r2SCAN meta-GGA gives SiTc in No. 198 a states at the Fermi level of 0.68 per eV per atom.